DFT results

HSE06-D3(BJ)//r2SCAN+rVV10 with a ωB97M-V cluster correction predicts that the etch step (*N)2(*NH)ZrF + HF(g) + H2O(g) → (*N)2ZrF2···*NH2 + H2O(g) (HF adding across the Zr-N back bond (to *NH), with H2O as the proton's relay; Zr in place of the reacting Si atom; the site also has a dative bond to *NH) on β-Si3N4(0001) with a mixed termination of 6.0 NH2 nm⁻² and 6.0 NH nm⁻² (cell area 1.50 nm²) (remark: not checked against measurements; a proton is already shared or passed in the adsorbed state) has a pre-reaction coadsorption energy of the two molecules (negative values indicate binding) of -1.20 eV.